1. Ni₂Si in Pnma, orthorhombic, O atoms randomly occupying interstitial sites, mean over directions with stationary atoms, 6.2 defects for every 100 sites of the host lattice: LDA + Kubo-Greenwood on PBEsol geometries (remark: not checked against measurements) residual resistivity 126 μΩ cm, residual resistivity per defect concentration 20 μΩ cm per % of sites
2. W₂N in I4₁/amd, tetragonal, vacancies created by randomly removing W atoms, mean over directions with stationary atoms, defect-to-lattice-site ratio 12.0:100, or 18% of the tungsten positions: r2SCAN + Kubo-Greenwood on PBEsol geometries (remark: not checked against measurements) residual resistivity 201 μΩ cm, residual resistivity per defect concentration 17 μΩ cm per % of sites
3. Zr₂Si in I4/mcm, tetragonal, vacancies created by randomly removing Si atoms, mean over directions with stationary atoms, defect-to-lattice-site ratio 6.2:100, or 19% of the silicon positions: LDA + Kubo-Greenwood on PBEsol geometries (remark: not checked against measurements) residual resistivity 95.1 μΩ cm, residual resistivity per defect concentration 15 μΩ cm per % of sites
4. NiSi in Pnma, orthorhombic, vacancies created by randomly removing Ni atoms, mean over directions with stationary atoms, defect-to-lattice-site ratio 12.0:100, or 24% of the nickel positions: PBEsol + Kubo-Greenwood (remark: not checked against measurements; a cell changed shape, which a film might not allow) residual resistivity 94.3 μΩ cm, residual resistivity per defect concentration 7.9 μΩ cm per % of sites
5. TiAl in P4/mmm, tetragonal, vacancies created by randomly removing Al atoms, mean over directions with stationary atoms, defect-to-lattice-site ratio 2.9:100, or 6% of the aluminum positions: LDA + Kubo-Greenwood on PBEsol geometries (remark: not checked against measurements; the extrapolation to zero broadening is over 20% unsure) residual resistivity 24.0 μΩ cm, residual resistivity per defect concentration 8.2 μΩ cm per % of sites
6. HfN in Fm3̄m, cubic, vacancies created by randomly removing N atoms, mean over directions with stationary atoms, defect-to-lattice-site ratio 2.9:100, or 6% of the nitrogen positions: r2SCAN + Kubo-Greenwood on PBEsol geometries (remark: not checked against measurements) residual resistivity 30.4 μΩ cm, residual resistivity per defect concentration 11 μΩ cm per % of sites
7. non-crystalline Zr₄Al₃, melt-quenched, static structure: PBEsol + Kubo-Greenwood (remark: the same calculation in r2SCAN missed its lab check on glasses; a learned potential made the glass) residual resistivity 176 μΩ cm
8. TaC in Fm-3m, randomly placed F atoms on C sites, 2.9 per 100 lattice sites, or 6% of the C sites, atoms at rest, averaged over directions: r2SCAN + Kubo-Greenwood on PBEsol geometries (remark: not checked against measurements) residual resistivity 51.4 μΩ cm, residual resistivity per defect concentration 18 μΩ cm per % of sites
9. TiSi₂ in Fddd, orthorhombic, random distribution of C on the Si sublattice, mean over directions with stationary atoms, defect-to-lattice-site ratio 11.9:100, or 18% of the silicon positions: LDA + Kubo-Greenwood on PBEsol geometries (remark: not checked against measurements; the lattice partly rebuilt itself on relaxing) residual resistivity 165 μΩ cm, residual resistivity per defect concentration 14 μΩ cm per % of sites
10. TaN in Fm3̄m, cubic, random distribution of H on the N sublattice, mean over directions with stationary atoms, defect-to-lattice-site ratio 12.0:100, or 24% of the nitrogen positions: PBEsol + Kubo-Greenwood (remark: not checked against measurements; the perfect host distorts too; part may come from the host's own distortion) residual resistivity 132 μΩ cm, residual resistivity per defect concentration 11 μΩ cm per % of sites
11. Al₃Sc in Pm3̄m, cubic, antisite mixing between the sublattices, degree of long-range order η = 0.49, 1 for perfect order, 0 for a random alloy, no lattice vibrations, isotropic average: LDA + Kubo-Greenwood on PBEsol geometries (remark: not checked against measurements) residual resistivity 88.9 μΩ cm
12. Al in Fm3̄m, cubic, H atoms randomly occupying interstitial sites, mean over directions with stationary atoms, 12.0 defects for every 100 sites of the host lattice: r2SCAN + Kubo-Greenwood on PBEsol geometries (remark: not checked against measurements) residual resistivity 9.0 μΩ cm, residual resistivity per defect concentration 0.75 μΩ cm per % of sites
13. Os2Al3 in I4/mmm, randomly placed Al atoms on Os sites, 6.0 per 100 lattice sites, or 15% of the Os sites, atoms at rest, averaged over directions: PBEsol + Kubo-Greenwood (remark: not checked against measurements; spin-orbit coupling, which is left out, would probably raise it) residual resistivity 233 μΩ cm, residual resistivity per defect concentration 39 μΩ cm per % of sites
14. NiAl in Pm3̄m, cubic, C atoms randomly occupying interstitial sites, 2.8 per 100 host sites, initial site from a DFT search, static lattice, directionally averaged: r2SCAN + Kubo-Greenwood on PBEsol geometries (remark: not checked against measurements; the interstitials may not be on their most stable site; another site could change it twofold or more; many interstitials left their starting site) residual resistivity 28.6 μΩ cm, residual resistivity per defect concentration 10 μΩ cm per % of sites
15. RhAl in Pm3̄m, cubic, vacancies created by randomly removing Rh atoms, mean over directions with stationary atoms, defect-to-lattice-site ratio 6.1:100, or 12% of the rhodium positions: PBEsol + Kubo-Greenwood (remark: not checked against measurements) residual resistivity 69.5 μΩ cm, residual resistivity per defect concentration 11 μΩ cm per % of sites
16. NiSi₂ in Fm3̄m, cubic, N atoms randomly occupying interstitial sites, mean over directions with stationary atoms, 12.1 defects for every 100 sites of the host lattice: LDA + Kubo-Greenwood on PBEsol geometries (remark: not checked against measurements; not fully relaxed) residual resistivity 201 μΩ cm, residual resistivity per defect concentration 17 μΩ cm per % of sites
17. LiAl in Fd3̄m, cubic, antisite mixing between the sublattices, degree of long-range order η = 0.75, 1 for perfect order, 0 for a random alloy, no lattice vibrations, isotropic average: LDA + Kubo-Greenwood on PBEsol geometries (remark: not checked against measurements) residual resistivity 91.1 μΩ cm
18. PtSi in Pnma, orthorhombic, random distribution of Pt on the Si sublattice, mean over directions with stationary atoms, defect-to-lattice-site ratio 12.0:100, or 24% of the silicon positions: r2SCAN + Kubo-Greenwood on PBEsol geometries (remark: not checked against measurements; the perfect host distorts too; part may come from the host's own distortion; the lattice partly rebuilt itself on relaxing; a cell changed shape, which a film might not allow) residual resistivity 165 μΩ cm, residual resistivity per defect concentration 14 μΩ cm per % of sites
19. NbSi₂ in P6₂22, hexagonal, O atoms randomly occupying interstitial sites, mean over directions with stationary atoms, 5.8 defects for every 100 sites of the host lattice: r2SCAN + Kubo-Greenwood on PBEsol geometries (remark: not checked against measurements) residual resistivity 207 μΩ cm, residual resistivity per defect concentration 36 μΩ cm per % of sites
20. RuAl in Pm3̄m, cubic, random distribution of Al on the Ru sublattice, mean over directions with stationary atoms, defect-to-lattice-site ratio 11.8:100, or 24% of the ruthenium positions: PBEsol + Kubo-Greenwood (remark: not checked against measurements) residual resistivity 124 μΩ cm, residual resistivity per defect concentration 11 μΩ cm per % of sites
21. TiSi in Pnma, orthorhombic, antisite mixing between the sublattices, degree of long-range order η = 0.75, 1 for perfect order, 0 for a random alloy, no lattice vibrations, isotropic average: PBEsol + Kubo-Greenwood (remark: not checked against measurements; may be somewhat high, as the method gives the perfect crystal a resistivity too; the host has few or slow carriers, so it may be off severalfold; run without spin, though such a defect may be magnetic; the lattice partly rebuilt itself on relaxing; a cell changed shape, which a film might not allow) residual resistivity 185 μΩ cm
22. Ni₂Al₃ in P3̄m1, trigonal, antisite mixing between the sublattices, degree of long-range order η = 0.00, 1 for perfect order, 0 for a random alloy, no lattice vibrations, isotropic average: LDA + Kubo-Greenwood on PBEsol geometries (remark: not checked against measurements; the lattice partly rebuilt itself on relaxing; a cell changed shape, which a film might not allow) residual resistivity 102 μΩ cm
23. TiN in Fm3̄m, cubic, random distribution of Al on the Ti sublattice, mean over directions with stationary atoms, defect-to-lattice-site ratio 12.0:100, or 24% of the titanium positions: r2SCAN + Kubo-Greenwood on PBEsol geometries (remark: not checked against measurements) residual resistivity 68.6 μΩ cm, residual resistivity per defect concentration 5.7 μΩ cm per % of sites
24. ZrN in Fm3̄m, cubic, random distribution of O on the N sublattice, mean over directions with stationary atoms, defect-to-lattice-site ratio 5.8:100, or 12% of the nitrogen positions: PBEsol + Kubo-Greenwood (remark: not checked against measurements) residual resistivity 12.7 μΩ cm, residual resistivity per defect concentration 2.2 μΩ cm per % of sites
25. CoAl in Pm-3m, randomly placed Co vacancies, 6.1 per 100 lattice sites, or 12% of the Co sites, atoms at rest, averaged over directions: PBEsol + Kubo-Greenwood (remark: not checked against measurements; over 15% unsure, as the sampled cells differ) residual resistivity 75.1 μΩ cm, residual resistivity per defect concentration 12 μΩ cm per % of sites
26. ZrSi₂ in Cmcm, orthorhombic, vacancies created by randomly removing Si atoms, mean over directions with stationary atoms, defect-to-lattice-site ratio 2.9:100, or 4% of the silicon positions: r2SCAN + Kubo-Greenwood on PBEsol geometries (remark: not checked against measurements) residual resistivity 146 μΩ cm, residual resistivity per defect concentration 50 μΩ cm per % of sites
27. Al3Zr in I4/mmm, randomly placed Zr vacancies, D023 structure, 2.9 per 100 lattice sites, or 12% of the Zr sites, atoms at rest, averaged over directions: PBEsol + Kubo-Greenwood (remark: not checked against measurements) residual resistivity 101 μΩ cm, residual resistivity per defect concentration 35 μΩ cm per % of sites
28. CoSi in P2₁3, cubic, antisite mixing between the sublattices, long-range order parameter 0.50, where 1 is ordered and 0 random, begun with parallel moments, atoms at rest, averaged over directions, two spin channels in parallel: LDA + Kubo-Greenwood on PBEsol geometries (remark: not checked against measurements; spin mixing could raise it; the true value may be far higher, owing to localization; the lattice partly rebuilt itself on relaxing; a cell changed shape, which a film might not allow; not fully relaxed) residual resistivity 251 μΩ cm
29. Pd₂Si in P6̄2m, hexagonal, O atoms randomly occupying interstitial sites, mean over directions with stationary atoms, 5.8 defects for every 100 sites of the host lattice: r2SCAN + Kubo-Greenwood on PBEsol geometries (remark: not checked against measurements; part may come from the host's own distortion; many defects may have changed form on relaxing; a cell changed shape, which a film might not allow) residual resistivity 142 μΩ cm, residual resistivity per defect concentration 24 μΩ cm per % of sites
30. Al₃Nb in I4/mmm, tetragonal, random distribution of Nb on the Al sublattice, 6.2 point defects per 100 sites of the D0₂₂ lattice, corresponding to 8% of the aluminum sites, atomic motion neglected, mean over crystal directions: PBEsol + Kubo-Greenwood (remark: not checked against measurements; the true value may be far higher, owing to localization; may be somewhat high, as the method gives the perfect crystal a resistivity too; the host has few or slow carriers, so it may be off severalfold) residual resistivity 327 μΩ cm, residual resistivity per defect concentration 52 μΩ cm per % of sites
31. Cu₃Al in Pmmn, orthorhombic, random distribution of Cu on the Al sublattice, mean over directions with stationary atoms, defect-to-lattice-site ratio 6.2:100, or 25% of the aluminum positions: r2SCAN + Kubo-Greenwood on PBEsol geometries (remark: not checked against measurements) residual resistivity 7.5 μΩ cm, residual resistivity per defect concentration 1.2 μΩ cm per % of sites
32. amorphous Ta36Al24N40, melt-quenched, atoms at rest: PBEsol + Kubo-Greenwood (remark: the same calculation in r2SCAN missed its lab check on glasses; the true value may be far higher, owing to localization; a learned potential made the glass) residual resistivity 346 μΩ cm